First-principles data

Compound; Symmetry; Case; Functional; Remark; Result
gas-phase BCl2(AsH3) fragmentation yielding BCl2 and AsH3; -; -; CCSD(T)//ωB97X-D3(BJ); not checked against measurements; bond cleavage energy at 0 K 0.37 eV
HfO2; P21/c; baddeleyite structure, axes a < b < c, β = 100°, in shear on (110) along [00-1], other stresses relaxed; RPBE; -; "true shear stress at a shear strain of 1.4% 1.04 GPa; true shear stress at a shear strain of 3.5% 2.54 GPa; true shear stress at a shear strain of 5.2% 3.70 GPa; true shear stress at a shear strain of 6.1% 4.18 GPa; true shear stress at a shear strain of 7% 4.60 GPa; true shear stress at a shear strain of 7.9% 4.83 GPa"
CuAl2; I4/mcm; Ar interstitial migration; PBEsol on rescaled r²SCAN geometries; "not checked against measurements; the small cell strains the interstitial, raising its energy; the small cell strains the saddle, raising its energy"; "migration energy for three-dimensional diffusion excluding zero-point energy 1.57 eV; activation energy for three-dimensional migration including r2SCAN zero-point energy 1.56 eV"
amorphous SiO2 film surface with an areal OH density of 4.1/nm²; -; "reaction Ru(PhEt)(Et-chd) → Ru(PhEt)* + Et-chd (Ru(PhEt)(Et-chd) = (1-ethyl-1,4-cyclohexadiene)(ethylbenzene)ruthenium) at a full inhibitor layer of butylphosphonic acid (bound by BuPO3H2 + OH* → PC4H10O3* + H2O; 3.4 per nm²), 1.45 nm² periodic slab model"; optB88-vdW//r²SCAN+rVV10; "not checked against measurements; a spectator ligand has slipped on or left its metal; one patch of a glass that a learned potential made; the slab has a lower form"; reaction energy to the fully separated products, referenced to the separated reactants 3.21 eV
the reaction Ti(HCl)NCl2* → TiNCl2* + HCl* on N/Ti-terminated TiN(100); -; -; rev-vdW-DF2; "freeing the products takes more than this barrier; a reactant or product has no intact minimum"; "TS Ti···Cl distance (bond cleavage) 3.75 Å; modulus of the imaginary harmonic frequency of the transition structure on a rigid slab 42 cm^-1; net Bader charge of the adsorbate at the transition state -0.84 e; zero-point energy correction to the forward activation energy 0.00 eV"
Σ49 (9-14)[11-2] symmetric tilt grain boundary in fcc Al; -; -; r2SCAN; not checked against measurements; "ideal work of separation referenced to relaxed pristine surfaces 1.61 J/m2; bulk work of separation W_sep for the same planes as the GB 2.32 J/m2"
cation-codoped polar orthorhombic ZrO2 containing Y (12.5% of cation sites) and Mo (6.25% of cation sites); -; fully relaxed (zero stress), one Zr26Y4Mo2O64 SQS realization, single ferroelectric domain, Voigt axes 1 ∥ long lattice vector and 3 ∥ P counted from fluorite; HSE06; not checked against measurements; effective thin-film piezoelectric constant d33,f, clamped in plane, along c -6.53 pm/V
amorphous InZnO_x (In/Zn = 1/3); -; "O atom (neighbours Zn at 1.93 Å (which has 4 O), Zn at 1.94 Å (4 O), Zn at 1.97 Å (4 O), Zn at 1.97 Å (4 O); 2.82 Å from the defect) at an O vacancy (charge 0; the missing O was bonded to 1 In and 3 Zn; nearest metals Zn at 1.7 Å, In at 1.9 Å, Zn at 2.1 Å, Zn at 2.4 Å and Zn at 3.2 Å)"; HSE06 on r²SCAN geometries; "such values missed their lab check; a learned potential made the glass; it may ionize in a larger cell; the sign means little, as η is near 1"; "¹⁷O QCC (C_Q) -2.60 MHz; electric field gradient asymmetry parameter 0.97"
Al3Sc; Pm-3m; Cu3Au-type (L1_2), tensile loading in the [110] direction, zero transverse and shear stresses; r2SCAN; -; "transverse strain along [001] at 15% tensile strain -4.4 %; transverse strain along [001] at 17.5% tensile strain -5.4 %; transverse strain along [001] at 20% tensile strain -6.6 %; transverse strain along [001] at 22.5% tensile strain -11.7 %"
hydrogen-terminated Si(001)-2×1 surface; -; "reaction GaCl3(g) + H* → GaCl2* + HCl(g) (exchange with a surface group; the two bonds swap partners) at a surface Ge atom next to Si, 2.36 nm² simulation cell"; r²SCAN+rVV10; -; "R(Ga-Ge) in the transition-state geometry, new bond 2.54 Å; R(Cl-H) in the transition-state geometry, new bond 1.62 Å; TS bond length of the Ge–H bond that is cleaved 1.92 Å; TS bond length of the Ga–Cl bond that is cleaved 2.38 Å; lower bound on ν_imag at the transition state 780 cm^-1"
amorphous InGaZnO4 quenched at 270 K/ps; -; Ga atom (bonded to 5 O at 1.87 to 2.01 Å), quenched structure 8, no defects; r²SCAN with semicore states; "such values missed their lab check; a learned potential made the glass"; ⁷¹Ga QCC (C_Q) 14.6 MHz
reaction Ni(dmap)2* → Ni(CH3N(CH3)CH2C(CH3)O)(dmap)* + H* on Si-terminated NiSi2(111); -; dmap: 1-dimethylamino-2-propoxide; harmonic transition-state theory on optB88-vdW//rev-vdW-DF2; "the same calculation in rev-vdW-DF2 missed its lab check on barriers; only an estimate, as no saddle converged"; "log10(k1/s⁻¹), forward step, T = 200 °C 9.7; log10(k1/s⁻¹), forward step, T = 300 °C 10.5; log10(k1/s⁻¹), forward step, T = 400 °C 11.0; log10 of the site-normalized backward rate constant in s⁻¹ at unit coverages, 300 °C -4.0; log10 of the reactive sticking coefficient at 300 °C 0.0"
gaseous Co(iPr-dad)2; -; iPr-dad: 1,4-diisopropyl-1,4-diazabutadiene; PBE0-D3(BJ); -; energy of the broken-symmetry quartet relative to the broken-symmetry doublet 25.6 kJ/mol
gaseous Si(CF3)Cl⁻; -; doublet, anion of: chloro(trifluoromethyl)silicon; ωB97X-D3(BJ); -; "Hirshfeld charge q(Si) -0.28 e; Hirshfeld (stockholder) charge of the trifluoromethyl moiety -0.40 e; Hirshfeld charge q(Cl) -0.32 e; Hirshfeld spin population on the Si atom 0.81; Hirshfeld spin population of the trifluoromethyl group 0.11; Hirshfeld spin population on the Cl atom 0.08"
amorphous In-Ga-Zn-O (In:Ga:Zn = 3:1:2); -; "O atom (bonded to 1 In, 1 Ga and 2 Zn; 2.68 Å from the defect) at an O vacancy holding two H (charge +2; as one H on metal and a hydroxyl; the missing O was bonded to 1 In, 1 Ga and 2 Zn; nearest metals Zn at 1.7 Å, Ga at 2.0 Å, Zn at 2.1 Å, In at 3.0 Å and Ga at 3.4 Å)"; r2SCAN; "not checked against measurements; a learned potential made the glass; includes a lasting rearrangement of the glass; without the cell's charged background, about 0.2 eV higher per unit of positive charge; with the core hole its sign may differ"; "O 1s XPS binding energy shift (initial-state approximation) referenced to the mean of all O sites in the defect-free film 0.50 eV; initial-state chemical shift of the O 1s XPS binding energy from the same atom's defect-free value 0.13 eV"
nitrogen on the oxygen site with added fluorine near the interface of a-Al2O3 on a-InGaZnO4; -; at a depth of 0.2 Å in amorphous InGaZnO4 from interface 1; HSE06; "one site in one model; includes a wider rearrangement of the stack; not checked against measurements"; "detachment energy of fluorine as a free atom, with the charge state staying at +2 3.39 eV; detachment energy of fluorine as a free atom, with the charge state staying at +1 3.65 eV"
isolated neutral Br–Hf atom pair; -; lowest-energy electronic solution found, vs. two non-interacting atoms; scalar-relativistic ωB97M-V; "not checked against measurements; lacks spin-orbit coupling, which matters here"; "interaction energy ΔE_int at 1.1 Å 131.3 eV; interaction energy ΔE_int at 1.2 Å 86.20 eV; interaction energy ΔE_int at 1.3 Å 56.93 eV; interaction energy ΔE_int at 1.4 Å 36.62 eV; interaction energy ΔE_int at 1.5 Å 22.98 eV; interaction energy ΔE_int at 1.6 Å 13.72 eV"
SiI4/RuAl(110) adsorption system with a bare substrate; -; undissociated, 1.00 molecules/nm²; r²SCAN+rVV10; at best metastable, as a reacted form is lower in r2SCAN+rVV10; "q_ads (Bader, net) -0.94 e; adsorption-induced work function change 0.31 eV"
silicon (100)-(2×1) with a single chlorine on each dimer atom; -; "etch step (*Si)SiCl3 + Cl(g) → *Si• + SiCl4(g) (Cl• breaking the last Si-Si back bond; once the site has reacted with 2 Cl2; Ge in place of one of the site's Si neighbours), in-plane supercell area: 1.18 nm2"; HSE06-D3(BJ)//r²SCAN+rVV10; "this method missed its lab check on barriers; a lower path may exist; includes the strain of a crowded layer; semilocal DFT tends to lower or remove radicals' barriers"; "reaction barrier with respect to the adsorbed reactant 0.62 eV; reverse barrier height referenced to the adsorbed products 4.93 eV"
amorphous SiOCN with 11% H (modelled as Si40O40N18C10H14); -; reaction Si-O + H2O → Si-OH + H-O of one molecule with one Si-O bond, at one 1.66 Å bond picked as typical, with the attacked Si bonded to 2 O, 1 N and 1 C, and the leaving O to 2 Si at an angle of 120° to the bond; transition-state theory on r²SCAN+rVV10; "not checked against measurements; the glass is a bond-switching model; may be several orders of magnitude too high; the attacked bond doesn't fully break; no tunnelling or back reaction"; "base-10 logarithm of the unimolecular rate constant in s⁻¹ for reaction of the pre-reactive complex at 25 °C -20.6; reaction rate per bond at 25 °C in equilibrium with a gas reservoir at 1 bar (log10 of the value in s⁻¹) -20.8"
gaseous AlH2Me; -; name: dihydrido(methyl)aluminium; ωB97M-V without VV10//ωB97X-D3(BJ); -; μ_tot 0.72 D
one H atom captured in an O vacancy in a-InGaZnO_x (In:Ga:Zn = 4:1:1); -; charge: 0, H–In bonds: 1.91 Å and 2.05 Å, nearest O to H: 2.70 Å; r2SCAN; a learned potential made the glass; QB(H) -0.48 e
zinc-blende BP; -; substitutional Ge impurity at the B site (Ge_B), defect charge of +1; HSE06; from a small supercell, whose images affect the defect strongly; "radial distance R of the 4 nearest P atoms from Ge 2.20 Å; harmonic germanium–phosphorus stretch constant for the 4 closest phosphorus atoms 15.4 eV/Å²"
Re adatom on a free-standing 1H-MoS2 monolayer containing a single top-layer S vacancy; -; -; RPBE on r²SCAN+rVV10 geometries; "the same calculation in r2SCAN+rVV10 missed its lab check; a second code binds it more weakly; a lower state that displaces an atom of the sheet isn't counted"; E_ads at the most favorable site, referenced to the isolated atom, positive for binding 3.61 eV
SrCu2Ga; R-3m; -; PBEsol; not checked against measurements; "a-axis ρ₀λ figure of merit in the constant-mean-free-path approximation 9.09 ×10⁻¹⁶ Ω m²; product of bulk resistivity and electron mean free path for current along c, with constant mean free path 34.3 ×10⁻¹⁶ Ω m²; (ρ₀λ)_avg, average over transport directions, constant mean free path 12.0 ×10⁻¹⁶ Ω m²"
CpH adsorbed on Al/Ni-terminated NiAl(110) precovered with 6.4 Al(CH3) per nm²; -; 0.94 nm² cell; rev-vdW-DF2; "this method missed its lab check on clean surfaces; it binds differently on the clean surface"; change in adsorbate binding energy from the clean surface (positive = weakened, negative = strengthened) 0.41 eV
product complex that precedes separation into Si(OCH3)3(CH2CHCH3) and Si(OH)(OSiH3)3 in the vapor-phase Si(OCH3)3(CH2CH2CH3) + Si(O)(OSiH3)3 reaction; -; "doublet; second reactant: a molecular model of a non-bridging oxygen, which is an Si-O radical; surface modeled: silica"; PBE0-D3(BJ)//ωB97X-D3(BJ); not checked against measurements; enthalpy at 298 K with respect to the infinitely separated reactants -162.7 kJ mol⁻¹
calcium-doped ZrO2 in the polar Pca2_1 phase, Ca on 3.12% of cation sites with compensating V_O on 1.56% of O sites; -; fully relaxed (zero stress), one Zr31CaO63 SQS realization, single ferroelectric domain, Voigt axes 1 ∥ long lattice vector and 3 ∥ P counted from fluorite; HSE06; not checked against measurements; "d33 piezoelectric coefficient -1.2 pm/V; d31 piezoelectric coefficient -3.4 pm/V; d32 piezoelectric coefficient -2.9 pm/V; d15 piezoelectric coefficient -3.7 pm/V; d24 piezoelectric coefficient 7.2 pm/V; effective thin-film piezoelectric constant d33,f, clamped in plane, along c -3.06 pm/V"
Ge; Fd-3m; Ga substituting for Ge at an undissociated screw dislocation, Burgers vector 1/2⟨110⟩, line along ⟨110⟩, core structure: glide set, reconstructed with a double period, one defect per 16.1 Å of line; r2SCAN; this method missed its lab check in Si; "Eb to the dislocation (Eb > 0 attractive), EF − E_VBM = 0.05 eV 0.15 eV; Eb to the dislocation (Eb > 0 attractive), EF − E_VBM = 0.15 eV 0.15 eV"
an isolated pair of neutral Sc and Ni atoms; -; lowest electronic state found, relative to the separate atoms; scalar-relativistic r²SCAN; not checked against measurements; "interaction energy ΔE_int at 0.5 Å 1070.4 eV; interaction energy ΔE_int at 0.6 Å 546.2 eV; interaction energy ΔE_int at 0.7 Å 294.2 eV; interaction energy ΔE_int at 0.8 Å 168.1 eV; interaction energy ΔE_int at 0.9 Å 99.62 eV; interaction energy ΔE_int at 1 Å 59.20 eV"
rock-salt MgO; -; interstitial F atom (F_i), charge state -1, free-carrier scattering neglected, defect concentration 1 × 10²⁰ cm⁻³; r²SCAN + T-matrix and Boltzmann transport; "this method missed its lab check on dopants that give free carriers; the defect's scattering is probably a little low; may not be converged in the phonon mesh"; "κ_lat at 300 K with boundary scattering (L = 20 nm) 15.1 W/(m·K); κ_lat at 300 K with boundary scattering (L = 100 nm) 22.3 W/(m·K); κ_lat at 300 K with boundary scattering (L = 1000 nm) 28.3 W/(m·K)"
cubic BAs; F-43m; Sn on As's site, charge -1, no free-carrier scattering, 1e20 defects/cm³; PBEsol (partly with r²SCAN force constants) + T-matrix and Boltzmann transport; the same calculation in r2SCAN missed its lab check on dopants that give free carriers; "mean inverse phonon lifetime at 1.5 THz from defect-induced force-constant changes alone 0.021 ns⁻¹; mean inverse phonon lifetime at 2 THz from defect-induced force-constant changes alone 0.068 ns⁻¹; mean inverse phonon lifetime at 3 THz from defect-induced force-constant changes alone 0.64 ns⁻¹; mean inverse phonon lifetime at 4 THz from defect-induced force-constant changes alone 9.2 ns⁻¹; mean inverse phonon lifetime at 6 THz from defect-induced force-constant changes alone 15 ns⁻¹; mean inverse phonon lifetime at 8 THz from defect-induced force-constant changes alone 7.9 ns⁻¹"